First-principles data

WMo₂S₃Te₃ in Cm, monoclinic, two-dimensional (2D) nanosheet, number of layers: 2 | optPBE-vdW | calculated energy gap 0.00 eV